- orthorhombic TiNb2 (Cmcm): r2SCAN theoretical band gap 0.00 eV
- tetragonal Sn3Ge5 (P-4m2), +1.5% (110) biaxial strain, out-of-plane dimension fixed: HISS theoretical band gap 0.00 eV
- tetragonal TiNiGe (P4/nmm): HSE06 theoretical band gap 0.00 eV
- rhombohedral GeHfO3 (R3m): HSE06 theoretical band gap 4.73 eV
- SnSi3 (Cmcm), -0.75% biaxial strain in the (100) plane: AM05 theoretical band gap 0.00 eV
- orthorhombic Sr2CdSb2 (Cmc21): B3LYP+SOC theoretical band gap 1.38 eV
- cubic K2LiGaF6 (Fm-3m): HSE06 theoretical band gap 9.03 eV
- rhombohedral Zn2BiS (R-3m): HSE06 theoretical band gap 0.00 eV
- rhombohedral MgSc2GeO6 (R3), constrained to the MgSc2SnO6 lattice: HSE06 theoretical band gap 5.52 eV
- monoclinic Al2BiSbTe4 (P2/m), under 3 GPa: HSE06 theoretical band gap 0.00 eV
- hexagonal Ti2MoC2Si (P63mc): rSCAN theoretical band gap 0.00 eV
- YZr2NbO8 (I-4): GW (G₀W₀@r2SCAN) theoretical band gap 5.19 eV
- tetragonal YSc2GaO (P4/mmm): vdW-DF2 theoretical band gap 0.00 eV
- tetragonal Pd3FeZn2 (P4/mmm): LDA theoretical band gap 0.00 eV
- tetragonal PbGe4SeTe4 (I4/mmm): HSE06 theoretical band gap 0.63 eV
- thortveitite-type In2Ge2O7, (001) biaxial strain, ε = +0.5%: r2SCAN0 theoretical band gap 4.96 eV; vs observed: unstrained In2Ge2O7 (C2/m): band gap = 4.43 eV
- orthorhombic Ca2IrCuN2 (Pmmm): EV93 theoretical band gap 0.00 eV
- rhombohedral TiCo3 (R-3m): optB88-vdW theoretical band gap 0.00 eV
- tetragonal Mo2H (I41/amd): r2SCAN theoretical band gap 0.00 eV
- tetragonal InAl3As4 (I-42m), constrained to the InAl3P4 lattice: M08-HX theoretical band gap 3.93 eV
- tetragonal SrRhAl4Si2 (P4/mmm): HSE12s theoretical band gap 0.00 eV
- D019 Fe3Sn, (0001) biaxial strain, ε = +1.2%: HSE06 theoretical band gap 0.00 eV
- rhombohedral YCd2PO6 (R-3): r2SCAN theoretical band gap 2.59 eV
- trigonal Sn3S5Te (P31m): PBE0 theoretical band gap 2.31 eV
- rhombohedral Zn5STe4 (R3m): PBEsol+U theoretical band gap 0.72 eV
- tetragonal PtCu2In (P4/mmm): r2SCAN theoretical band gap 0.00 eV
- trigonal Zn3S2Te (P3m1): HSE06 theoretical band gap 1.26 eV
- trigonal Li3CeBi2 (P-3m1), (10-10) biaxial strain, ε = +0.75%: TASK theoretical band gap 0.00 eV
- orthorhombic FeO (Cmcm): HSE06 (remark: doubtful: the cell's symmetry or starting geometry may have kept it from a lower structure) theoretical band gap 0.00 eV
- trigonal NiPtBi2 (P-3m1): PBEsol+DMFT theoretical band gap 0.00 eV
- monoclinic InAuI2 (C2/m): PBEsol+D3(BJ)+SOC theoretical band gap 0.33 eV
- trigonal ZrNbS3Te (P3m1): HSE06 theoretical band gap 0.00 eV